## NbTiCN (P3m1)
DFT-r2SCAN results
bulk elastic modulus: 275 GPa

## ScGaAlN3 (P3m1)
DFT-PBEsol results
bulk elastic modulus: 231 GPa